Calculated properties

At the r2SCAN level, AgAuCa (space group Imm2) shows an interband ε2 (0.5 eV) of 68, an interband ε2 (0.75 eV) of 26, an interband ε2 (1 eV) of 12, an interband ε2 (1.25 eV) of 12, an interband ε2 (1.5 eV) of 15 and an interband ε2 (2 eV) of 16. According to r²SCAN+rVV10, BiFeLa3 (space group R3m) has a reflectance (450 nm) of 49 %, a reflectance (550 nm) of 48 %, a reflectance (633 nm) of 47 % and a reflectance (650 nm) of 46 %. At the r²SCAN+U level, BiCsCuF6 (space group P1) shows a formation energy of -2.4 eV per atom. According to r2SCAN, Ti3V (space group Fm-3m) has a volume of 17 Å³ per atom. According to r2SCAN, LaYInGa (space group P4mm) (remark: metallic, and in good metals electrons carry most of the heat) has an electronic thermal conductivity by Wiedemann Franz at 300 K of 14 W/(m K), a bulk over shear modulus of 2.12, a longitudinal sound speed of 3.87 km/s, a transverse sound speed of 2.08 km/s, a mean sound speed of 2.33 km/s, a Debye temperature of 232 K and a minimum lattice thermal conductivity of 0.50 W/(m K). According to r²SCAN shifted to the HSE06 gap, Ca2O6OsTl3 (space group C2/m) has a calculated onset above band gap of 0.17 eV, an onset of direct absorption at 10 per μm of 1.59 eV, a direct absorption at 589 nm of 10 per μm and an efficiency of an ideal solar cell 0.5 μm thick by direct absorption of 26.7 %. According to r2SCAN, Pd5Si (space group Cm) has an interband ε2 (0.5 eV) of 45, an interband ε2 (0.75 eV) of 43, an interband ε2 (1 eV) of 35, an interband ε2 (1.25 eV) of 29, an interband ε2 (1.5 eV) of 24 and an interband ε2 (2 eV) of 16. At the r2SCAN level, CaMg4Sn2 (space group P4_2/mnm) (remark: metallic, and in good metals electrons carry most of the heat) shows a bulk over shear modulus of 1.87, a longitudinal sound speed of 4.61 km/s, a transverse sound speed of 2.58 km/s, a mean sound speed of 2.87 km/s, a Debye temperature of 291 K and a minimum lattice thermal conductivity of 0.63 W/(m K). According to r2SCAN, Sc8RuCu2 (space group C2/m) has a nearest neighbours (Sc–Cu) of 2.57 Å and a nearest neighbours (Sc–Ru) of 2.68 Å. According to r²SCAN + spin-orbit coupling, calcium gallate (CaGa2O4) (space group Fd-3m) has a r2SCAN gap with the coupling of 3.47 eV. At the HSE06 level, BeCl3Rb (space group C2/m) shows a calculated least direct gap of 7.34 eV and a calculated band gap with spin-orbit coupling of 7.26 eV. At the r²SCAN+U level, CoO24P6Sn2V3 (space group P1) shows an electron density of states mass of 10 m_e, an effective density of conduction states at 300 K of 8.4e+20 per cm³, a distance to the next conduction band of its spin of 0.01 eV, a distance to the conduction bottom of the other spin of 0.83 eV, a hole mass of 11 m_e and a hole density of states mass of 5.6 m_e.